Computed values

Task: estimate the r2SCAN result for NiAl3 (space group Pmmm) (+1.6% biaxial strain in the (001) plane).
Answer: lowest optical phonon at the zone centre (negative if imaginary) 158.1 cm⁻¹

Q: What does PBEsol give for Ag5ZrMg4 (space group P4/mmm, no. 123)?
A: The lowest optical phonon at the zone centre (negative if imaginary) is 51.42 cm⁻¹.